r²SCAN run on Li2ReH9 [Cm] finished: electron mass (along b) = 1.8 m_e, electron mass (at 4° from [101]) = 2.4 m_e, electron mass (at 26° from [10−1]) = 2.8 m_e
r²SCAN+U run on Mn7V5O16 [P21/c] finished: electron mass (along a) = 1.1 m_e, electron mass (along b) = 2.6 m_e, electron mass (normal to the ab plane) = 11 m_e
r²SCAN run on Ca3Gd4O9 [R3] finished: electron mass (in the ab plane) = 1.1 m_e, electron mass (along c) = 3.6 m_e
r²SCAN run on LaTaO4 [P2/c] finished: electron mass (at 33° from c) = 1.2 m_e, electron mass (along b) = 2.3 m_e, electron mass (at 33° from the normal to the bc plane) = 2.7 m_e
r²SCAN+U run on Li3MnO4 [Pmn21] finished: electron mass (along c) = 1.8 m_e, electron mass (along a) = 4.0 m_e, electron mass (along b) = 18 m_e
r²SCAN run on MgBeS2 [Cm] finished: electron mass (at 3° from the normal to the ab plane) = 0.45 m_e, electron mass (along b) = 0.46 m_e, electron mass (at 3° from a) = 0.54 m_e
r²SCAN+rVV10 run on Ba2(H2PO3)2(C2O4) [C2/c] finished: electron mass (at 8° from the normal to the ab plane) = 3.3 m_e, electron mass (at 8° from a) = 4.9 m_e, electron mass (along b) = 7.9 m_e
r²SCAN run on PbTcO4Cl [Pmn21] finished: electron mass (along c) = 3.2 m_e, electron mass (along a) = 5.7 m_e, electron mass (along b) = 6.3 m_e